With LAK on r2SCAN geometries, we obtain for W_Ti-doped cubic SrTiO₃ (Pm-3m) at 3.7% Ti-site occupancy (6.2×10^20 cm^-3) (periodic dopants in the neutral charge state, lattice vectors of the r2SCAN-relaxed undoped host, spin-orbit effects omitted) (remark: the same calculation in HSE06 missed its lab check) a Fermi level above the valence band edge of 2.707 eV.
With TASK on r2SCAN geometries, we obtain for Lu-doped ZnO (P63mc, 1.39% of Zn sites substituted, 5.9×10²⁰ cm⁻³) (periodic dopants in the neutral charge state, lattice vectors of the r2SCAN-relaxed undoped host, spin-orbit effects omitted) (remark: the same calculation in HSE06 missed its lab check) a Fermi level above the valence band edge of 2.847 eV, a rise of the absorption edge of 0.873 eV, an optical effective mass of the electrons of 0.399 m_e and a unscreened plasma energy of 1.42 eV.
Calculations on zinc-blende SiC (3C, F-43m) with 3.12% S substitution on the C sublattice (1.5×10²¹ dopants/cm³) (periodic dopants in the neutral charge state, lattice vectors of the r2SCAN-relaxed undoped host, spin-orbit effects omitted) with TASK on r2SCAN geometries (remark: the same calculation in HSE06 missed its lab check; the Fermi level is uncertain) yield a Fermi level above the valence band edge of 2.726 eV.
With TASK on r2SCAN geometries, we obtain for CdS:I (wurtzite, P6₃mc) with I replacing 1.39% of the S atoms (2.8×10²⁰ cm⁻³) (periodically arranged neutral impurities, cell dimensions from r2SCAN+rVV10 for the undoped crystal, no spin-orbit interaction) (remark: the same calculation in HSE06 missed its lab check) a Fermi level above the valence band edge of 3.332 eV, a rise of the absorption edge of 0.639 eV, an optical effective mass of the electrons of 0.332 m_e and a unscreened plasma energy of 1.07 eV.
With LAK on r2SCAN geometries, we obtain for Hf-doped InAs (F-43m, 5.6×10²⁰ cm⁻³, 3.12% of In sites substituted) (periodically arranged neutral impurities, cell dimensions from r2SCAN+rVV10 for the undoped crystal, no spin-orbit interaction) (remark: the same calculation in HSE06 missed its lab check; the band is ill-defined, so it's taken as rigid; the sampled k-points may miss some valleys; dopant states pin the Fermi level, so the carrier count is an estimate) a Fermi level above the valence band edge of 1.664 eV and a rise of the absorption edge of 1.129 eV.
Calculations on InAlP2 (P-4m2) with Se on 6.25% of the P sites (1.4×10²¹ cm⁻³) (ordered alloy, periodic array of neutral dopants, at the undoped r2SCAN lattice, no spin-orbit coupling) with TASK on r2SCAN geometries (remark: the same calculation in HSE06 missed its lab check; the sampled k-points may miss some valleys) yield a Fermi level above the valence band edge of 2.852 eV, an optical effective mass of the electrons of 0.473 m_e and a unscreened plasma energy of 1.99 eV.
Calculations on Y-doped ZnO (P63mc, 1.39% of Zn sites substituted, 5.9×10²⁰ cm⁻³) (periodic dopants in the neutral charge state, lattice vectors of the r2SCAN-relaxed undoped host, spin-orbit effects omitted) with r2SCAN meta-GGA (remark: the same calculation in HSE06 missed its lab check) yield a Fermi level above the valence band edge of 2.113 eV, a rise of the absorption edge of 0.968 eV, an optical effective mass of the electrons of 0.397 m_e and a unscreened plasma energy of 1.43 eV.
With TASK on r2SCAN geometries, we obtain for cubic ZnS (F-43m) with Al on 1.56% of the Zn sites (4.0×10²⁰ cm⁻³) (periodic array of neutral dopants, at the undoped r2SCAN lattice, no spin-orbit coupling) (remark: the same calculation in HSE06 missed its lab check) a Fermi level above the valence band edge of 4.427 eV, a rise of the absorption edge of 0.670 eV, an optical effective mass of the electrons of 0.400 m_e and a unscreened plasma energy of 1.17 eV.